DFT results

Crystal, Case, Method, Zero-point vibrational energy (ZPVE) [eV]
gaseous Nb(OEt)4, name: tetraethoxoniobium, ωB97X-D3(BJ), 7.683
gaseous GeH2Et⁺, "singlet, cation of: ethyldihydridogermanium", ωB97X-D3(BJ), 2.181
gaseous Zr(NCO)(OMe)3, name: (isocyanato)trimethoxozirconium, ωB97X-D3(BJ), 3.760
gaseous TiHF⁺, "doublet, cation of: fluorohydridotitanium", ωB97X-D3(BJ), 0.198